Computed values

CH$_3$C(O)CHCCH$_2$ on Si-terminated NiSi$_2$(111)
functional: RPBE//rev-vdW-DF2
remark: the same calculation in rev-vdW-DF2 missed its lab check
adsorption energy (negative if bound): -1.54 eV
formation energy (against CH4(g), H2O(g) and H2(g)): 6.22 eV

formation of OH* and C* from COH* on the Si/Ti termination of C54-TiSi$_2$(131) (cell axes ordered a < b < c)
functional: harmonic transition-state theory on RPBE//rev-vdW-DF2
remark: the surface itself rearranges
log10 of the forward rate constant in s⁻¹ (200 °C): 9.7
log10 of the forward rate constant in s⁻¹ (300 °C): 10.3
log10 of the forward rate constant in s⁻¹ (400 °C): 10.7
log10 of the backward rate constant in s⁻¹ (300 °C, per site at unit coverages): -2.8

hydroxylated m-HfO$_2$($\bar{1}$11) termination (per nm²: 2.3 terminal OH, 2.3 μ-OH, 2.3 H$_2$O), surface O atom (bonded to 4 Hf; 3.0 Å below the surface's top heavy atom; one of 6 alike)
functional: r²SCAN ΔSCF on r²SCAN+rVV10 geometries
remark: its lab check passed, but had no case like this
core-level O 1s binding energy (from the vacuum level, calibrated to one measured line): 535.10 eV
core-level O 1s binding-energy shift (relative to the substrate's own line): 0.36 eV
initial-state part of the O 1s shift (relative to the substrate's own line): 0.28 eV
final-state (screening) part of the O 1s shift (relative to the substrate's own line): 0.08 eV

wet-chemical scission of the organosilicate low-k model compound Si(OSiH$_3$)$_2$(CH$_3$)–OSiH$_3$ at its Si–O bond by OH⁻ plus N(CH$_3$)$_4$⁺ in aqueous medium, 3 further explicit waters, etchant at 1 mol/L, its parts already together, associative path
functional: ωB97M-V/C-PCM//B3LYP-D4
remark: this method missed its lab check
Gibbs energy of the reactant complex relative to the separated reactants (25 °C): 38.4 kJ/mol
Gibbs energy of the first transition state relative to the separated reactants (Si-O forms, 25 °C): 51.6 kJ/mol
Gibbs energy of the intermediate relative to the separated reactants (adduct, 25 °C): 9.9 kJ/mol
Gibbs energy of the second transition state relative to the separated reactants (Si-O breaks, 25 °C): 29.2 kJ/mol
Gibbs energy of the product complex relative to the separated reactants (25 °C): -17.7 kJ/mol

the gas-phase dissociation SiH(NiPr2) → SiH + NiPr2
functional: B2GP-PLYP-D3(BJ)//ωB97X-D3(BJ)
remark: not checked against measurements
bond dissociation energy at 0 K: 4.03 eV

isolated neutral Al–Hf atom pair, lowest electronic state found, the interaction energy over the bare nuclei's repulsion
functional: scalar-relativistic r²SCAN
remark: not checked against measurements; lacks spin-orbit coupling, which matters here
screening function (1.5 Å apart): 0.00153
screening function (1.6 Å apart): 0.00107
screening function (1.8 Å apart): 0.000464
screening function (2 Å apart): 0.000121
screening function (2.2 Å apart): -0.000125
screening function (2.4 Å apart): -0.000289

amorphous Si$_{36}$N$_{22}$C$_{28}$H$_{54}$ (SiCN:H, [H] = 39 at.%), one NH3 molecule, at one cell's bottleneck, in a ring of 12 Si, 5 C and 7 N atoms, centred 1.38 Å from the nearest atom of the undisturbed glass, closest contact H to H 1.83 Å
functional: r²SCAN on r²SCAN+rVV10 geometries
remark: not checked against measurements; the glass is a bond-switching model; a lower path may be missing
barrier to permeation (highest point of the easiest path through the glass, relative to the free gas): 1.40 eV
barrier to diffusion (highest point of the easiest path through the glass, relative to the lowest site): 1.76 eV

Cu cluster of 4 atoms on β-Si$_3$N$_4$(10$\bar{1}$0) carrying 4.5 NH$_2$/nm² and 4.5 NH/nm², lowest form found, unreacted with the surface
functional: HSE06+D3(BJ)//r²SCAN+rVV10
remark: the same calculation in r2SCAN+rVV10 missed its lab check; may include a change of the surface itself
binding energy per atom against isolated adatoms (positive if bound): 1.14 eV
binding energy per atom against free atoms (positive if bound): 2.13 eV
energy to split into adsorbed clusters of 2 and 2 atoms: 0.82 eV